tetragonal ZrScGe$_{2}$As$_{2}$ (P4mm) was studied in HSE, where its electronic density of states near the Fermi level (within about 0.4 eV) equals 0.412 states/eV per atom. Within r2SCAN-L, monoclinic V$_{3}$Si$_{2}$Ge$_{4}$ (C2) is found to have an electronic density of states near the Fermi level (within about 0.4 eV) of 0.496 states/eV per atom and a mixing energy relative to VGe$_{2}$ and VSi$_{2}$ in the P6222 structure of 31.25 meV per atom. Within r2SCAN+D3(BJ), rhombohedral Nb$_{3}$TiS$_{8}$ (R3m) is found to have an electronic density of states near the Fermi level (within about 0.4 eV) of 0.358 states/eV per atom, a spin polarization near the Fermi level of 35.67 % and a largest local magnetic moment (spin contribution) of 0.512 Bohr magnetons. Within GGA-PBEsol, Ca3Y2LuRh6 (Cmmm) is found to have an electronic density of states near the Fermi level (within about 0.4 eV) of 0.394 states/eV per atom, a Voigt–Reuss–Hill shear modulus of 40.50 GPa, a VRH Young's modulus of 106.2 GPa, a maximum phonon frequency at Γ (simulation cell) of 246.9 cm⁻¹, a mixing energy relative to CaYRh$_{2}$ and CaLuRh$_{2}$ in the P4/mmm structure of 1.194 meV per atom and a Poisson's ratio (Voigt–Reuss–Hill average) of 0.311. Within BEEF-vdW, TaWSe3Te (Pm) is found to have an electronic density of states near the Fermi level (within about 0.4 eV) of 0.481 states/eV per atom. monoclinic AgMgS$_{2}$O$_{6}$ (C2/m) was studied in r2SCAN+D3(BJ), where its electronic density of states near the Fermi level (within about 0.4 eV) equals 0.250 states/eV per atom. monoclinic ScYS$_{2}$ (Cm) was studied in HSE, where its electronic density of states near the Fermi level (within about 0.4 eV) equals 0.201 states/eV per atom and its maximum phonon frequency at Γ (simulation cell) equals 349.5 cm⁻¹. tetragonal Cd$_{3}$Ni$_{2}$Pd (P4/mmm) was studied in rev-vdW-DF2, where its electronic density of states near the Fermi level (within about 0.4 eV) equals 0.439 states/eV per atom. ZrCuAl (Imma) was studied in AM05 (remark: doubtful: a missing or small moment may come from starting with too little spin, or none), where its electronic density of states near the Fermi level (within about 0.4 eV) equals 0.959 states/eV per atom and its largest local magnetic moment (spin contribution) equals 0.000 Bohr magnetons. Within r²SCAN, tetragonal SnLa$_{2}$CaC (P4/mmm) is found to have an electronic density of states near the Fermi level (within about 0.4 eV) of 0.274 states/eV per atom and a maximum phonon frequency at Γ (simulation cell) of 426.6 cm⁻¹. Within HSE12, monoclinic Ta$_{2}$TiC$_{3}$ (C2/m) is found to have an electronic density of states near the Fermi level (within about 0.4 eV) of 0.220 states/eV per atom. orthorhombic Pt$_{4}$Sc$_{2}$YLaMg$_{2}$ (C222) was studied in GGA-PBEsol, where its electronic density of states near the Fermi level (within about 0.4 eV) equals 0.703 states/eV per atom, its maximum phonon frequency at Γ (simulation cell) equals 346.3 cm⁻¹ and its mixing energy relative to MgLaScPt$_{2}$ and MgYScPt$_{2}$ in the I$\bar{4}$m2 structure equals -0.229 meV per atom. Within r2SCAN+SOC, monoclinic Rh$_{3}$Si$_{2}$ (C2/m) is found to have an electronic density of states near the Fermi level (within about 0.4 eV) of 0.237 states/eV per atom. Within optB86b-vdW, TaNb3V4Al4 (Pmm2) is found to have an electronic density of states near the Fermi level (within about 0.4 eV) of 0.895 states/eV per atom. tetragonal NbScGe (P4/nmm) was studied in HSE, where its electronic density of states near the Fermi level (within about 0.4 eV) equals 0.629 states/eV per atom. Within DFT-LDA, monoclinic Ga$_{2}$AlZr$_{6}$N$_{3}$ (C2/m) is found to have an electronic density of states near the Fermi level (within about 0.4 eV) of 0.372 states/eV per atom. Within r²SCAN, orthorhombic MoNb$_{4}$Hf (Amm2) is found to have an electronic density of states near the Fermi level (within about 0.4 eV) of 1.123 states/eV per atom, a maximum phonon frequency at Γ (simulation cell) of 216.8 cm⁻¹ and a mixing energy relative to Hf$_{5}$Mo and Nb$_{5}$Mo in the Cmmm structure of 34.74 meV per atom. Within DFT-LDA, monoclinic PtPd$_{3}$Te$_{4}$ (C2/m) is found to have an electronic density of states near the Fermi level (within about 0.4 eV) of 0.518 states/eV per atom. Within rVV10, 1T-HfTe$_{2}$ is found to have an electronic density of states near the Fermi level (within about 0.4 eV) of 0.291 states/eV per atom. trigonal SrSi$_{2}$ (P$\bar{3}$m1) was studied in r²SCAN, where its electronic density of states near the Fermi level (within about 0.4 eV) equals 0.187 states/eV per atom, its Voigt–Reuss–Hill shear modulus equals 39.07 GPa, its VRH Young's modulus equals 96.38 GPa, its c$_{11}$ equals 137.9 GPa, its c$_{12}$ equals 46.88 GPa and its c$_{13}$ equals 31.30 GPa. hexagonal Ir$_{6}$FeNb (P$\bar{6}$m2) was studied in GGA-PBEsol (remark: not the ground state), where its electronic density of states near the Fermi level (within about 0.4 eV) equals 0.769 states/eV per atom, its spin polarization near the Fermi level equals 24.95 %, its Voigt–Reuss–Hill shear modulus equals 170.6 GPa, its VRH Young's modulus equals 435.8 GPa, its maximum phonon frequency at Γ (simulation cell) equals 228.5 cm⁻¹ and its largest local magnetic moment (spin contribution) equals 2.529 Bohr magnetons. Within GGA-PBEsol, Ag5PdSn2 (I4/mmm) is found to have an electronic density of states near the Fermi level (within about 0.4 eV) of 0.348 states/eV per atom and a maximum phonon frequency at Γ (simulation cell) of 170.7 cm⁻¹. Within vdW-DF-cx, orthorhombic Cu$_{5}$Au$_{2}$Ag (Cmmm) is found to have an electronic density of states near the Fermi level (within about 0.4 eV) of 0.278 states/eV per atom. Within AM05, trigonal SnGe$_{7}$C$_{4}$ (P3m1) (+1% strain along the [11$\bar{2}$0] axis, no transverse cell relaxation) is found to have an electronic density of states near the Fermi level (within about 0.4 eV) of 0.144 states/eV per atom.